Calculated properties

Q: What does HSE06 give for the (100) facet of Ba₄AgAuO₆ (barium silver gold oxide) (Cmcm, #63) (O-terminated, with O and 2 Ba beneath, from the bulk band edges)?
A: The VBM depth below vacuum is 3.40 eV.

Q: What does r²SCAN give for the (010) surface of Sr2InNbO6 (P21/c) (ending in O over O, from the bulk band edges)?
A: The VBM depth below vacuum is 6.98 eV.

Task: estimate the HSE06 result for the (112̄0) facet of Rb₂LiGaF₆ (rubidium lithium gallium fluoride) (R3̄m, #166) (terminated by 2 F, with Rb₂LiGaF₂ beneath, from the bulk band edges).
Answer: VBM depth below vacuum 10.00 eV

Task: estimate the HSE06 result for high-temperature La₂O₆W(100) surface (terminated by 2 O, with O, La and W beneath, from the bulk band edges).
Answer: VBM depth below vacuum 7.01 eV

Task: estimate the r²SCAN result for AgPS₄Zn(110) surface (Pna2₁, #33) (S-terminated, with AgS beneath, from the bulk band edges).
Answer: VBM depth below vacuum 6.73 eV

Q: What does HSE06 give for huntite-type samarium ferroborate(011̄2) surface (terminated by a half layer of O, with FeB, a half layer of O and O beneath, from the bulk band edges) (remark: 4f levels left out)?
A: The VBM depth below vacuum is 7.57 eV.

Q: What does HSE06 give for the (110) facet of Ba₂HfS₄ (barium hafnium sulfide) (I4/mmm, #139) (terminated by a half layer of S, with Ba₂HfS₂ beneath, from the bulk band edges)?
A: The VBM depth below vacuum is 6.25 eV.

Task: estimate the HSE06 result for the (011̄) facet of rhodonite (CaMn₄O₁₅Si₅) (terminated by a half layer of O, with Mn (out of MnO), O (out of MnO), a half layer of O and Si beneath, from the bulk band edges).
Answer: VBM depth below vacuum 6.58 eV

Task: estimate the r²SCAN result for the (10-10) surface of α-quartz SiO2 (P3221) (ending in Si over O, from the bulk band edges).
Answer: VBM depth below vacuum 10.13 eV
As measured, SiO2 (amorphous) has an ionisation energy of 9.4 eV.

Task: estimate the r²SCAN result for cubic zinc peroxide(210) surface (terminated by a half layer of O, with a half layer of Zn, a half layer of O, a half layer of O, a half layer of Zn, a half layer of O and O beneath, from the bulk band edges).
Answer: VBM depth below vacuum 5.57 eV

Q: What does HSE06 give for the (11-20) surface of Sr4Zn3F14 (P-62m) (ending in F over F and 2 Zn, from the bulk band edges)?
A: The VBM depth below vacuum is 9.67 eV.

Q: What does HSE06 give for B₂Mn₄O₂₅S₆(101̄0) surface (P3̄, #147) (O-terminated, with O beneath, from the bulk band edges)?
A: The VBM depth below vacuum is 8.57 eV.